gaseous IrI (name: iridium monoiodide) was studied in ωB97M-V//ωB97X-D3(BJ) (remark: not checked against measurements; a ground state's spin is unsure; probably a little low, as the bonds to iodine come out too short), where its vertical detachment energy of the anion equals 2.01 eV.
gaseous Nb(OH)3 (name: trihydroxoniobium) was studied in ωB97M-V//ωB97X-D3(BJ) (remark: not checked against measurements), where its vertical detachment energy of the anion equals 0.69 eV.
Within ωB97M-V//ωB97X-D3(BJ), gaseous RuHCl (name: chlorohydridoruthenium) (remark: not checked against measurements) is found to have a vertical detachment energy of the anion of 2.42 eV.
Within B2GP-PLYP-D3(BJ)//ωB97X-D3(BJ), gaseous Co(SiH3)(CO)2 (name: dicarbonyl(silyl)cobalt) (remark: not checked against measurements; spin-contaminated; an electronic state is unsure) is found to have a vertical detachment energy of the anion of 2.14 eV.
Within PBE0-D3(BJ)//ωB97X-D3(BJ), gaseous HfF2(NH3) (name: amminedifluorohafnium) (remark: not checked against measurements) is found to have a VDE of the anionic complex of weakly interacting fragments of 1.39 eV.
Within ωB97M-V//ωB97X-D3(BJ), gaseous Te(iPr)2 (name: diisopropyltellurium) (remark: not checked against measurements; spin-contaminated; the ion is at best metastable) is found to have a VDE of the anionic complex of weakly interacting fragments of 1.86 eV.
Within ωB97M-V//ωB97X-D3(BJ), gaseous AlMe2(Me-amd) (name: (N,N'-dimethylacetamidinato)dimethylaluminium) (remark: not checked against measurements; the ion is at best metastable) is found to have a vertical detachment energy of the anion of 0.42 eV.
Within ωB97M-V//ωB97X-D3(BJ), gaseous CHClI2 (name: chlorodiiodomethane) (remark: not checked against measurements; spin-contaminated; not a one-electron transition, so may not be a spectrum's first strong band) is found to have a VDE of the anionic complex of weakly interacting fragments of 3.36 eV.
Within r²SCAN-D4//ωB97X-D3(BJ), gaseous CHFClI (name: chlorofluoroiodomethane) (remark: not checked against measurements; not a one-electron transition, so may not be a spectrum's first strong band) is found to have a VDE of the anionic complex of weakly interacting fragments of 3.24 eV.
gaseous IrOBr4 (name: tetrabromooxoiridium) was studied in CCSD(T)//ωB97X-D3(BJ) (remark: not checked against measurements; spin-contaminated), where its vertical detachment energy of the anion equals 4.72 eV.
Within B2GP-PLYP-D3(BJ)//ωB97X-D3(BJ), gaseous CHF2Br (name: bromodifluoromethane) (remark: not checked against measurements; not a one-electron transition, so may not be a spectrum's first strong band) is found to have a VDE of the anionic complex of weakly interacting fragments of 3.77 eV.
Within PBE0-D3(BJ)//ωB97X-D3(BJ), gaseous PtOCl (name: chlorooxoplatinum) (remark: not checked against measurements) is found to have a vertical detachment energy of the anion of 3.68 eV.
Within PBE0-D3(BJ)//ωB97X-D3(BJ), gaseous RhMe (name: methylrhodium) (remark: not checked against measurements) is found to have a vertical detachment energy of the anion of 0.77 eV.
gaseous GeMe2 (name: dimethylgermanium) was studied in r²SCAN-D4//ωB97X-D3(BJ) (remark: not checked against measurements), where its vertical detachment energy of the anion equals 0.72 eV.
Within CCSD(T)//ωB97X-D3(BJ), gaseous WOCl2 (name: dichlorooxotungsten) (remark: not checked against measurements) is found to have a vertical detachment energy of the anion of 2.09 eV.
Within B2GP-PLYP-D3(BJ)//ωB97X-D3(BJ), gaseous Ta(O)H (name: hydridooxotantalum) (remark: not checked against measurements; spin-contaminated) is found to have a vertical detachment energy of the anion of 1.23 eV.